Computed values

DFT-HSE06 predicts that monoclinic Br4CsMnRb (No. 11) has a highest Mn on-site moment magnitude within atom-centered spheres of 4.38 Bohr magnetons.
DFT-HSE06 predicts that monoclinic Cl3FMn2 (No. 12) has a highest Mn on-site moment magnitude within atom-centered spheres of 4.27 Bohr magnetons.
DFT-HSE06 predicts that orthorhombic As3Ba3Ti (No. 64) has a highest Ti on-site moment magnitude within atom-centered spheres of 0.62 Bohr magnetons.
DFT-HSE06 predicts that Ag5Fe2F12 (C2/m) has a highest Fe on-site moment magnitude within atom-centered spheres of 4.04 Bohr magnetons, a highest Ag on-site moment magnitude within atom-centered spheres of 0.57 Bohr magnetons and a highest F on-site moment magnitude within atom-centered spheres of 0.14 Bohr magnetons.
DFT-HSE06 gives monoclinic Cu2O5Se (No. 15) a highest Cu on-site moment magnitude within atom-centered spheres of 0.74 Bohr magnetons.
DFT-HSE06 gives tetragonal FeO6Sr2V (No. 123) a highest Fe on-site moment magnitude within atom-centered spheres of 3.88 Bohr magnetons.
DFT-HSE06 gives triclinic CoFrO8S2 (No. 2) a highest Co on-site moment magnitude within atom-centered spheres of 3.14 Bohr magnetons and a highest O on-site moment magnitude within atom-centered spheres of 0.10 Bohr magnetons.
DFT-HSE06 gives orthorhombic CCo2PY (No. 63) a highest Co on-site moment magnitude within atom-centered spheres of 1.41 Bohr magnetons.
DFT-HSE06 gives tetragonal AuCuF4 (No. 140) a highest Cu on-site moment magnitude within atom-centered spheres of 0.75 Bohr magnetons and a highest Au on-site moment magnitude within atom-centered spheres of 0.49 Bohr magnetons.
DFT-HSE06 gives trigonal Cl6KMgPb (No. 163) a highest Pb on-site moment magnitude within atom-centered spheres of 0.20 Bohr magnetons and a highest Cl on-site moment magnitude within atom-centered spheres of 0.11 Bohr magnetons.
DFT-HSE06 predicts that orthorhombic CrO4Sr2 (No. 62) has a highest Cr on-site moment magnitude within atom-centered spheres of 1.49 Bohr magnetons.
DFT-HSE06 predicts that Ba5MnN5 (C2/m) has a highest Mn on-site moment magnitude within atom-centered spheres of 0.93 Bohr magnetons.